Simulation summary

alpha-quartz SiO2 in P3221, interstitial Fe, net spin 3 μB at charge +1 and 4 μB at charge 0, in a metastable form at charge +1; DFT (r2SCAN) (remark: the spin is unsure; such values missed their lab check); reorganisation energy λ for q = +1, starting at the q = 0 equilibrium geometry 3.18 eV
aluminum nitride (AlN), ruthenium substitutional on aluminum, spin-polarized, total moment 1 μB at charge state +2 and 0 μB at charge state +1; DD-r2SCAN (remark: such values missed their lab check); reorganisation energy λ for q = +2, starting at the q = +1 equilibrium geometry 0.62 eV; Huang-Rhys parameter for charge state +2, from the relaxed geometry of charge state +1 8.2; ħω_eff, charge state q = +2, along the +2/+1 configuration coordinate 66 meV; reorganisation energy λ for q = +1, starting at the q = +2 equilibrium geometry 0.65 eV; Huang-Rhys parameter for charge state +1, from the relaxed geometry of charge state +2 8.5; ħω_eff, charge state q = +1, along the +2/+1 configuration coordinate 67 meV
monoclinic hafnium oxide in P2₁/c, fluorine at an interstitial site, μ_tot(q = +1) = 2 μB, μ_tot(q = 0) = 1 μB, q = +1 in a metastable atomic configuration; hybrid DFT (HSE06) (remark: the same atoms are lower as another defect; from an extrapolated curve; such values missed their lab check); reorganisation energy λ for q = +1, starting at the q = 0 equilibrium geometry 0.99 eV; Huang-Rhys parameter for charge state +1, from the relaxed geometry of charge state 0 33
4H-silicon carbide, carbon vacancy, quasi-cubic (k) C site, total magnetic moment 1 μB for q = +1 and 0 μB for q = 0, metastable configuration for q = 0; DD-r2SCAN (remark: a lower electronic state was found; such values missed their lab check); reorganisation energy λ for q = +1, starting at the q = 0 equilibrium geometry 0.74 eV; Huang-Rhys parameter for charge state +1, from the relaxed geometry of charge state 0 17; ħω_eff, charge state q = +1, along the +1/0 configuration coordinate 40 meV; reorganisation energy λ for q = 0, starting at the q = +1 equilibrium geometry 0.68 eV; Huang-Rhys parameter for charge state 0, from the relaxed geometry of charge state +1 15; ħω_eff, charge state q = 0, along the +1/0 configuration coordinate 41 meV
silicon (Si), bismuth-vacancy complex, spin-polarized, total moment 2 μB at charge state +1 and 1 μB at charge state 0; HISS (remark: the spin is unsure; may be a broken-symmetry spin state; such values missed their lab check); reorganisation energy λ for q = +1, starting at the q = 0 equilibrium geometry 0.12 eV; Huang-Rhys parameter for charge state +1, from the relaxed geometry of charge state 0 6.2; ħω_eff, charge state q = +1, along the +1/0 configuration coordinate 19 meV; reorganisation energy λ for q = 0, starting at the q = +1 equilibrium geometry 0.13 eV; Huang-Rhys parameter for charge state 0, from the relaxed geometry of charge state +1 6.6; ħω_eff, charge state q = 0, along the +1/0 configuration coordinate 19 meV
rutile germanium dioxide in P4₂/mnm, titanium substitutional on germanium, spin-polarized, total moment 0 μB at charge state 0 and 1 μB at charge state -1; DFT (r2SCAN) (remark: one charge would lose its carrier to a band; from an extrapolated curve; such values missed their lab check); reorganisation energy λ for q = -1, starting at the q = 0 equilibrium geometry 0.60 eV; Huang-Rhys parameter for charge state -1, from the relaxed geometry of charge state 0 8.3
ordered Hf₀.₅Zr₀.₅O₂ in Pc, zirconium vacancy, spin-polarized, total moment 0 μB at charge state 0 and 1 μB at charge state -1; DD-r2SCAN (remark: the same atoms are lower as another defect; a lower electronic state was found; such values missed their lab check); reorganisation energy λ for q = 0, starting at the q = -1 equilibrium geometry 2.47 eV; reorganisation energy λ for q = -1, starting at the q = 0 equilibrium geometry 4.30 eV
beta-gallium oxide, technetium substitutional on gallium, Ga sublattice position coordinated by 6 O atoms, mean separation 2.00 Å, total spin magnetization 1 μB (charge state +3), 2 μB (charge state +2), metastable state of the +3 defect; hybrid DFT (HSE06) (remark: such values missed their lab check); reorganisation energy λ for q = +3, starting at the q = +2 equilibrium geometry 0.88 eV; Huang-Rhys parameter for charge state +3, from the relaxed geometry of charge state +2 23; ħω_eff, charge state q = +3, along the +3/+2 configuration coordinate 30 meV; reorganisation energy λ for q = +2, starting at the q = +3 equilibrium geometry 0.99 eV; Huang-Rhys parameter for charge state +2, from the relaxed geometry of charge state +3 25; ħω_eff, charge state q = +2, along the +3/+2 configuration coordinate 32 meV
β-silicon nitride, silicon on the nitrogen site, 3-coordinate N site, mean N–Si bond length 1.73 Å, spin-only moments 0 μB (charge +1) and 1 μB (charge 0); DD-r2SCAN (remark: one charge is never the lowest (negative U); such values missed their lab check); reorganisation energy λ for q = +1, starting at the q = 0 equilibrium geometry 1.36 eV; Huang-Rhys parameter for charge state +1, from the relaxed geometry of charge state 0 23; ħω_eff, charge state q = +1, along the +1/0 configuration coordinate 55 meV; reorganisation energy λ for q = 0, starting at the q = +1 equilibrium geometry 1.48 eV; Huang-Rhys parameter for charge state 0, from the relaxed geometry of charge state +1 44; ħω_eff, charge state q = 0, along the +1/0 configuration coordinate 30 meV
α-alumina, aluminum vacancy, spin-polarized, total moment 3 μB at charge state +2 and 2 μB at charge state +1; HISS (remark: the same atoms are lower as another defect; such values missed their lab check); reorganisation energy λ for q = +2, starting at the q = +1 equilibrium geometry 1.53 eV; Huang-Rhys parameter for charge state +2, from the relaxed geometry of charge state +1 22; ħω_eff, charge state q = +2, along the +2/+1 configuration coordinate 62 meV; reorganisation energy λ for q = +1, starting at the q = +2 equilibrium geometry 1.69 eV; Huang-Rhys parameter for charge state +1, from the relaxed geometry of charge state +2 23; ħω_eff, charge state q = +1, along the +2/+1 configuration coordinate 67 meV
gallium nitride (GaN), calcium substitutional on gallium, spin-polarized, total moment 1 μB at charge state 0 and 0 μB at charge state -1; DFT (r2SCAN) (remark: from an extrapolated curve; such values missed their lab check); reorganisation energy λ for q = 0, starting at the q = -1 equilibrium geometry 0.18 eV; Huang-Rhys parameter for charge state 0, from the relaxed geometry of charge state -1 3.2
IGZO (InGaZnO₄) in P2/m, gallium on the zinc site paired with an oxygen vacancy, ordered cations, at the O site with nearest neighbours 3 In + 1 Zn (d_avg = 2.12 Å), spin moment 0 μB in the +3 charge state and 1 μB in the +2 charge state; HISS (remark: one charge is never the lowest (negative U); the pair isn't bound at some charges; from an extrapolated curve; such values missed their lab check); reorganisation energy λ for q = +2, starting at the q = +3 equilibrium geometry 0.89 eV; Huang-Rhys parameter for charge state +2, from the relaxed geometry of charge state +3 33
monoclinic zirconia in P2₁/c, germanium substitutional on zirconium, spin-polarized, total moment 1 μB at charge state -1 and 0 μB at charge state -2; hybrid DFT (HSE06) (remark: one charge is never the lowest (negative U); such values missed their lab check); reorganisation energy λ for q = -1, starting at the q = -2 equilibrium geometry 1.16 eV; Huang-Rhys parameter for charge state -1, from the relaxed geometry of charge state -2 21; ħω_eff, charge state q = -1, along the -1/-2 configuration coordinate 49 meV; reorganisation energy λ for q = -2, starting at the q = -1 equilibrium geometry 1.12 eV; Huang-Rhys parameter for charge state -2, from the relaxed geometry of charge state -1 22; ħω_eff, charge state q = -2, along the -1/-2 configuration coordinate 45 meV
zinc-blende Si₀.₅Ge₀.₅, rhodium substitutional on silicon, chemically ordered alloy, total spin moment of 1 μ_B in the 0 charge state and 0 μ_B in the -1 charge state; HISS (remark: the same atoms are lower as another defect; such values missed their lab check); reorganisation energy λ for q = 0, starting at the q = -1 equilibrium geometry 0.21 eV; Huang-Rhys parameter for charge state 0, from the relaxed geometry of charge state -1 16; ħω_eff, charge state q = 0, along the 0/-1 configuration coordinate 13 meV; reorganisation energy λ for q = -1, starting at the q = 0 equilibrium geometry 0.20 eV; Huang-Rhys parameter for charge state -1, from the relaxed geometry of charge state 0 15; ħω_eff, charge state q = -1, along the 0/-1 configuration coordinate 14 meV